DFT results

We ran vdW-DF3-opt2 on the (100) surface of Pd2Au6Al [C2/m] (21.1 Å film) and found that its WF is 5.26 eV.

When a (11-20) film of ScMoC2 (about 8 Å thick (on the ordered crystal's own axes), with Lu for the outermost Sc) is calculated with PBEsol, the WF is 3.61 eV.

When a (11-20) thin film of TiMoC (thickness t ≈ 8 Å) is calculated with MS-PBEl, the WF is 3.18 eV.

When the (100) surface of TaNi2Al5 [I4/mmm] (3.9 Å film) is calculated with r²SCAN, the WF is 4.43 eV.

When the (110) facet of TiTaWAl [F-43m] (thickness t = 9.0 Å) is calculated with r²SCAN+SOC, the WF is 4.66 eV.

We ran v2-sregTM on a (0001) thin film of TaRu3 (~9 Å thick, outermost Ru replaced by Rh) and found that its WF is 4.51 eV.

We ran PBEsol on a (110) film of Sn3AsTe2 (about 12 Å thick (on the ordered crystal's own axes), with Pb for the outermost Sn) and found that its WF is 4.31 eV.

We ran rev-vdW-DF2 on the (110) facet of Hf5Te4 [I4/m] (thickness t = 15.0 Å) and found that its WF is 3.66 eV.

When an isolated sheet of Hf2VS4Se2 [C2/m] (layer number N = 1) is calculated with r²SCAN+D3(BJ), the WF is 6.03 eV.

When a (10-10) thin film of V6Au (~10 Å slab cut parallel to {541} of the cubic parent structure, with Mn occupying the outermost V sites) is calculated with BEEF-vdW, the WF is 4.64 eV.

We ran r²SCAN on the (100) facet of La4RuAu [C2/c] (thickness t = 8.3 Å) and found that its WF is 2.52 eV.

When the (110) facet of InAu2Sb [P4/mmm] (thickness t = 5.6 Å) is calculated with PBEsol, the WF is 4.41 eV.

We ran PBEsol on the (110) facet of L21 TiCo2Al (thickness t = 4.1 Å) and found that its WF is 4.41 eV.

We ran PBEsol on the (110) facet of V2WRh [P4/mmm] (thickness t = 4.3 Å) and found that its WF is 4.60 eV.

When the (11-20) facet of BaZnAl2 [R-3m] (thickness t = 6.5 Å) is calculated with AM05, the WF is 2.60 eV.

When the (110) surface of Sc3Zr [P4/mmm] (9.0 Å film) is calculated with HSE06, the WF is 2.79 eV.